{"compound": "the gas-phase reaction SbCl3(NCMe) → SbCl3 + MeCN", "system": "NCMe: acetonitrile", "method": "PBE0-D3(BJ)", "remark": "a ligand is only loosely held", "Sb-N distance to the leaving ligand in the reactant [Å]": 2.984, "total Wiberg-Mayer bond order to the leaving ligand": 0.06, "Bader charge on the leaving ligand in the reactant [e]": 0.01, "electronic dissociation energy to unrelaxed fragments [kJ/mol]": 37}
{"compound": "the gas-phase reaction SbCl3(NH3) → SbCl3 + NH3", "method": "PBE0-D3(BJ)", "Sb-N distance to the leaving ligand in the reactant [Å]": 2.669, "total Wiberg-Mayer bond order to the leaving ligand": 0.20, "relaxed force constant of the bond that breaks [N/m]": 27, "Bader charge on the leaving ligand in the reactant [e]": 0.08, "electronic dissociation energy to unrelaxed fragments [kJ/mol]": 55}